Simulation summary

Rh1 Ru5 Ta6 (110) (C2/m, #12), slab thickness = 8.1 Å
functional: r2SCAN+SOC
remark: doubtful: it includes the strain energy of another functional's geometry
specific surface energy: 3.19 J/m²

double perovskite MgLa$_2$TiO$_6$, Pb dopant on a La site (Pb$_{\mathrm{La}}$), 1-in-8 replacement
functional: PBEsol
net spin magnetic moment per cell: 1 μ_B
largest on-site spin moment: 0.154 μ_B

Nb1 O8 Ti3 (Immm, #71), neutral Ti vacancy (V$_{\mathrm{Ti}}$) (site 2 of 2), 36 atoms per supercell, pure elements as reference
functional: PBEsol
formation enthalpy: 6.75 eV

NaCl-type AmP
functional: PBEsol+SOC
density of states within about 0.2 eV of the Fermi energy: 2.125 states/eV per atom
largest on-site spin moment: 5.631 μ_B
max. abs. orbital moment on a single atom: 1.162 μ_B

Ca1 Ga1 In6 (P4/mmm, #123)
functional: r2SCAN
lattice constant a: 6.823 angstrom
lattice constant c: 4.353 angstrom

In1 Pt3 Sr2 Zn4 (C222, #21), Cd dopant on a Zn site (Cd$_{\mathrm{Zn}}$) (site 1 of 3), 1-in-12 replacement
functional: BEEF-vdW
substitutional energy: 0.39 eV

Mo8Ru (I4/mmm), (110) surface, 6.6 Å film
functional: PBEsol
electron work function: 4.85 eV

As1 Cd2 P3 Si2 (C2, #5), Sn dopant on a Si site (Sn$_{\mathrm{Si}}$), dopant: Sn, 8.33%
functional: HSE06
lattice constant a: 12.11 angstrom
unit cell dimension b: 5.744 angstrom
lattice constant c: 5.789 angstrom
mean distance between the dopant and its 4 nearest neighbours: 2.514 angstrom
volume change per atom: 1.498 %

Al2 Ir5 Ru3 Ta6 (I4mm, #107)
functional: PBEsol
V/N: 15.0 Å^3/atom

In4 Pd1 Pt2 (R$\bar{3}$m, #166)
functional: r2SCAN
V/N: 21.1 Å^3/atom

Ir1 Mo1, slab cut parallel to the (110) plane, ≈10-Å-thick layer, film plane {100} in the underlying cubic frame, outermost Ir exchanged for Co
functional: HSEsol
remark: doubtful
electron work function: 3.93 eV

Zr2Ti3Si4 (P21/c), Ga substituting for Si (next to 1 Si, 5 Ti and 3 Zr), 1 in 16
functional: PBEsol
density of states within about 0.4 eV of the Fermi energy: 0.645 states/eV per atom